First-principles data

Q: What does CAM-B3LYP give for Rb₂SeO₂F₄ (I4/m, No. 87) (keeping the Rb₂TeO₂F₄ lattice)?
A: The theoretical smallest direct gap is 8.409 eV.

Q: What does HSE06+D3 give for LaH2Br (R-3m) (remark: doubtful: two programs disagree under rVV10)?
A: The lattice constant c is 32.07 Å.

Q: What does r²SCAN give for InGa₅P₃Sb₃ (P3m1, No. 156) (biaxial ε∥ = -2%, (112̄0) plane)?
A: The lattice constant a is 4.079 Å, the lattice constant c is 20.21 Å, the density is 5.170 g/cm³, the mean distance to the nearest neighbour is 2.459 Å, the shortest distance from Ga to its first shell of neighbours is 2.343 Å and the longest distance from Ga to its first shell of neighbours is 2.622 Å.

Q: What does r2SCAN+rVV10 give for B₃N₂Sb (R32, No. 155)?
A: The density is 3.463 g/cm³, the mean distance to the nearest neighbour is 1.588 Å, the lattice constant a is 4.390 Å, the lattice constant c is 31.40 Å and the mean distance from the Sb site to its 3 nearest neighbours is 2.272 Å.

Task: estimate the r²SCAN result for titanium platinum silicide (TiPtSi) (F4̄3m, No. 216) (biaxial ε∥ = +3%, (110) plane).
Answer: volume 17.4 Å³/atom

Q: What does r²SCAN give for A-La₂O₃ (ε_[11̄00] = +1%, uniaxial)?
A: The mean transverse strain is -0.414 %.

Task: estimate the DD-RSH-CAM result for HfSn₂GeO₈ (Cmmm, No. 65).
Answer: theoretical band gap 4.88 eV

Task: estimate the HSE result for MgCdZn₄Se₂Te₄ (C222, No. 21) (+3.6% shear, axes [100] and [010]).
Answer: theoretical smallest direct gap 2.009 eV

Q: What does GGA-PBEsol give for hafnium telluride (Hf₃Te) (Pm3̄m, No. 221)?
A: The volume is 20.7 Å³/atom.

Task: estimate the r²SCAN result for Mg5S3SeTe (Imm2) (at 1 GPa).
Answer: lattice constant a 4.154 Å, lattice constant b 4.154 Å, lattice constant c 28.84 Å, density 2.831 g/cm³, mean distance to the nearest neighbour 2.497 Å and shortest distance from Te to its first shell of neighbours 2.720 Å

Q: What does GGA-PBEsol give for potassium yttrium telluride (KYTe₂) (R3̄m, No. 166)?
A: The static dielectric constant is 13.2.

Task: estimate the r²SCAN result for Li₂CaMgBr₄Cl₂ (P1, No. 1) (under uniaxial strain of +2% in the [010] direction, other dimensions fixed) (remark: without LO-TO splitting).
Answer: highest zone-center phonon 287 cm-1

Q: What does BEEF-vdW give for MgZn₂SSe₂ (I4̄m2, No. 119)?
A: The lowest optical phonon at the zone centre (negative if imaginary) is 61.33 cm⁻¹.

Q: What does PET-MAD-S 1.6 (machine-learned potential) give for Sc2Au2CuAg (I4/mmm)?
A: The formation energy is -0.57 eV/atom.

Q: What does HSE give for MgSbTe₂Br (C2/m, No. 12)?
A: The formation energy is -0.73 eV/atom.

Task: estimate the PET-OMat-S (machine-learned potential) result for ordered Ga₂Te₀.₅Se₂.₅ (P1, No. 1).
Answer: bulk modulus 27 GPa

Q: What does AFQMC give for potassium sodium oxide (KNaO) (P4/nmm, No. 129)?
A: The cohesive energy is 2.846 eV/atom.

Task: estimate the GGA-PBEsol result for In₄S₄TeSe (Imm2, No. 44) (remark: doubtful).
Answer: hole mass (harmonic mean over directions) 3.006 m_e

Task: estimate the r2SCAN+D3(BJ)-ATM result for SrCa3S4 (Cmmm).
Answer: formation energy -2.55 eV/atom

Task: estimate the r2SCAN+D4 result for Rb₄HClBr₂ (P2/m, No. 10) (remark: doubtful).
Answer: electron effective mass 1.38 m_e

Task: estimate the r²SCAN result for PtPd₃ intermetallic (Cmmm, No. 65).
Answer: density of states within about 0.2 eV of the Fermi level 1.902 states/eV per atom, mean Fermi velocity 2.717 10⁵ m/s, Drude plasma energy (mean over directions) 6.950 eV and resistivity times mean free path, ρλ (mean over directions) 4.910 10⁻¹⁶ Ω m²

Task: estimate the r2SCAN+D3(BJ) result for BiYO3 (R-3) (remark: without LO-TO splitting).
Answer: highest zone-center phonon 571 cm-1

Q: What does r²SCAN give for ordered Ge₀.₆₂₅Si₀.₃₇₅ (Amm2, No. 38) (remark: without LO-TO splitting)?
A: The highest zone-center phonon is 466 cm-1.

Task: estimate the HSE result for yttrium zirconium oxide (Y₂ZrO₃) (I4/mmm, No. 139) (keeping the Y₂ZrN₃ lattice).
Answer: theoretical band gap 0.00 eV